First-principles data

tetragonal LaLuAl2O6 (lanthanum lutetium aluminum oxide) [I-42m, No. 121]
functional: optB86b-vdW
CBM effective mass: 0.73 m_e

tetragonal B4SbAs2P [P-42m, No. 111]
functional: revPBE
remark: doubtful
CBM effective mass: 0.31 m_e

hexagonal KZnInH6 (potassium zinc indium hydride) [P-6m2, No. 187]
functional: PBEsol
CBM effective mass: 0.46 m_e

SrMg2SnH8 [P-3m1]
functional: PBE
CBM effective mass: 0.38 m_e

monoclinic Na2H3CO4F [P21/m, No. 11]
functional: PBEsol
CBM effective mass: 0.59 m_e

monoclinic AlGaAsP [Cm, No. 8]
functional: r2SCAN
remark: doubtful
CBM effective mass: 0.37 m_e

trigonal Al5Ga2BN8 [P3m1, No. 156], on the lattice of In2Al5BN8
functional: PBE
CBM effective mass: 0.26 m_e

PbGe2Te3 [Immm]
functional: r2SCAN
CBM effective mass: 0.08 m_e

monoclinic Cd5PbS2Se4 [Cm, No. 8], -1.5% uniaxial strain along [010]
functional: GLLB-SC
CBM effective mass: 0.22 m_e

scheelite-type silver pertechnetate [I41/a, No. 88], +2% uniaxial strain along [001]
functional: PBEsol
remark: doubtful
CBM effective mass: 1.02 m_e

cesium fluoride, 2D sheet
functional: PBEsol
CBM effective mass: 0.82 m_e

tetragonal AlInPSb [P-4m2, No. 115]
functional: r2SCAN
CBM effective mass: 0.10 m_e

orthorhombic ordered AlP0.5As0.5 [Pmn21, No. 31]
functional: PBEsol
remark: doubtful
CBM effective mass: 0.31 m_e

Hf3ZrO8 [P-42m]
functional: revPBE
CBM effective mass: 0.90 m_e

trigonal Ca-Mg-Bi compound CaMg2Bi2 [P-3m1, No. 164]
functional: PBE
CBM effective mass: 0.04 m_e

trigonal Pb3HfZr2Se9 (lead hafnium zirconium selenide) [P3m1, No. 156]
functional: r2SCAN
CBM effective mass: 0.83 m_e

orthorhombic HfSn3O8 (hafnium tin oxide) [Cmmm, No. 65]
functional: PBEsol
CBM effective mass: 0.27 m_e

Ta2O5 [Cmmm], -2% biaxial strain in the (100) plane
functional: PBE
remark: doubtful
CBM effective mass: 0.40 m_e

Ge3Hf3N8 [P-6], -1% biaxial strain in the (0001) plane
functional: PBE
CBM effective mass: 0.32 m_e

Zn3InAlO6 [R3m]
functional: PBEsol
CBM effective mass: 0.23 m_e

trigonal MoWSe3Te [P3m1, No. 156], -2.4% biaxial strain in the (0001) plane
functional: LDA
CBM effective mass: 0.57 m_e

orthorhombic KTlAl2F8 (potassium thallium aluminum fluoride) [Cmmm, No. 65], +2% biaxial strain in the (001) plane
functional: PBEsol
CBM effective mass: 0.77 m_e

rhombohedral Zn4MgS4Se [R3m, No. 160]
functional: PBEsol
CBM effective mass: 0.16 m_e

AlTaO4 [Cmmm]
functional: WC
CBM effective mass: 0.83 m_e

monoclinic ordered GaSe0.75S0.25 [Pm, No. 6]
functional: PBEsol+D3(BJ)
CBM effective mass: 0.12 m_e

tetragonal vanadium(II) fluoride [P42/mnm, No. 136]
functional: WC
CBM effective mass: 0.59 m_e

cubic potassium telluride [Fm-3m, No. 225], +2.25% shear strain between [001] and [110]
functional: LDA
CBM effective mass: 0.28 m_e

cubic TiSi3Ge4 [P-43m, No. 215]
functional: revTPSS
CBM effective mass: 0.41 m_e

trigonal Sc2AlN3 (scandium aluminum nitride) [P-3m1, No. 164], +2.4% uniaxial strain along [0001]
functional: GLLB-SC
CBM effective mass: 0.40 m_e

InGaAl2Sb4 [P-4m2], -2% uniaxial strain along [110]
functional: PBE+D3(BJ)
remark: doubtful: the gap is so narrow that the bands may be inverted
CBM effective mass: 0.03 m_e

tetragonal Li2TiWO6 (lithium titanium tungsten oxide) [P4/m, No. 83]
functional: AM05
CBM effective mass: 0.48 m_e

cubic Ba2HfZrO6 (barium hafnium zirconium oxide) [Fm-3m, No. 225], at 3 GPa
functional: LAK
CBM effective mass: 0.53 m_e